Calculated properties

Task: estimate the r2SCAN+rVV10 result for the reaction SiH3CH3(g) → SiH2CH3* + H* (dissociative adsorption; SiH2CH3 goes to the C atom and H to the Si atom) at an atom of a step's edge and a top atom bonded to it (bare C and bare Si) on otherwise H-covered 4H-SiC(0001) with bilayer steps (2.62 nm² cell).
Answer: formed Si-C bond length in the final state (FS) 1.93 Å and formed H-Si bond length in the final state (FS) 1.48 Å